Computed values

Crystal; Space group; System; Theory; Remark; Result
Tl3ClBr2; Immm; -; r²SCAN; -; E_f -1.09 eV atom⁻¹
1T-TiSe2; -; -; PBEsol+DMFT; -; "maximum PM-phase persistent d-shell moment 0.033 μB; maximum instantaneous local moment of a d shell 1.471 μB; ratio of the quasiparticle effective mass to the band mass 1.097"
Ti4BN3; Pm-3m; -; r²SCAN; -; E_f -1.64 eV atom⁻¹
PbCd2Se3; Imm2; -; r²SCAN; -; me* 0.40 m0
CaRu2Ga3; P6/mmm; -; PBEsol; -; K0 120 GPa
Ta2W4Mo; R-3m; -; r²SCAN+SOC; -; N(E) within ~0.2 eV of EF 0.358 states/eV per atom
RbLiAg2Te2; P-3m1; -; vdW-DF3-opt2; -; calculated Eg (direct) 0.622 eV
CdZn4O2Te3; R3m; -; SevenNet-l3i5 (machine-learned potential); without LO-TO splitting; highest Γ-point phonon frequency 493 cm-1
Au2GeS3; Cc; -; MACE-MPA-0 (machine-learned potential); -; K0 22 GPa
SrZn2P2; I4/mmm; -; SOGGA11; doubtful; static dielectric constant ε0 29.2
TiRuGa; Imma; -; optB88-vdW; -; N(E) within ~0.2 eV of EF 1.105 states/eV per atom
GeSi9; R3m; -; TPSS; -; me* 0.26 m0
AuInTe2; R3m; -; r²SCAN; -; "ρ 6.908 g/cc; mean distance to the closest neighbouring atom 2.750 Å; cell length a 4.589 Å; c lattice constant 22.42 Å; average Au-site bond length (4 nearest neighbors) 2.817 Å"
MgVGe; P4/nmm; -; r²SCAN; -; "cell length a 3.827 Å; c lattice constant 6.805 Å; ρ 4.928 g/cc; mean distance to the closest neighbouring atom 2.637 Å; minimum distance from V to its nearest neighbors 2.571 Å; distance from vanadium to the furthest atom in its first coordination sphere 3.006 Å"
SrSn2SbAs; C2/m; -; PET-OMAD-S (machine-learned potential); -; "speed of sound (shear waves, polycrystal) 2.166 km/s; elastic Debye temperature θD 231.2 K"
RhPt3Zn4; P4/mmm; +1.5% shear strain between [100] and [001]; r²SCAN; -; lowest zone-center optical phonon frequency (negative if imaginary) 71.15 cm-1
W2IrNiCu2Al2; P-4m2; -; PBEsol; without LO-TO splitting; highest Γ-point phonon frequency 334 cm-1
CuGaCl4; I-4; -1% biaxial strain in the (001) plane; r²SCAN; -; "cell length a 5.405 Å; c lattice constant 10.23 Å; ρ 3.056 g/cc; mean distance to the closest neighbouring atom 2.217 Å; minimum distance from Ga to its nearest neighbors 2.197 Å; distance from gallium to the furthest atom in its first coordination sphere 2.197 Å"
Na2MgSiS4; I-42m; -; LDA+SOC; -; V/N 18.8 Å³/atom
Hf2TiMnAl3; P6mm; -2% uniaxial strain along [11-20]; r²SCAN; "doubtful; without LO-TO splitting"; highest Γ-point phonon frequency 495 cm-1
Au6ZnCu2; P-1; -; PBEsol+D3(BJ); -; N(E) within ~0.4 eV of EF 0.291 states/eV per atom
Ga5P4Sb; I-4; -; LDA; -; me* 0.07 m0
Nb4Mo; I4/m; -0.5% biaxial strain in the (001) plane; PET-OMAD-S (machine-learned potential); without LO-TO splitting; highest Γ-point phonon frequency 214 cm-1
PdGeTe; F-43m; -; AM05; without LO-TO splitting; highest Γ-point phonon frequency 135 cm-1
Ti2NbAl5; Pmm2; -; r²SCAN; -; N(E) within ~0.2 eV of EF 0.437 states/eV per atom
YRhPtPd; Pmmm; -; MACE-MPA-0 (machine-learned potential); -; K0 138 GPa
SrCoSi; P4/nmm; -; MACE-MPA-0 (machine-learned potential); -; K0 43 GPa
MgLaPd2Ga; I-4m2; -; MS2; -; E_f -0.70 eV atom⁻¹
NaCuHgSnS4; I-4; -; r²SCAN; -; me* 0.12 m0
NaIn2I3; Immm; -4.5% biaxial strain in the (010) plane; SCAN+rVV10; -; V/N 35.5 Å³/atom
Hf2AlN; P6_3/mmc; on the lattice of Ti2AlN; HSE06; -; calculated band-gap energy 0.00 eV
Sr2Au2MgO2Se2; I4/mmm; -; PBEsol; -; K0 81 GPa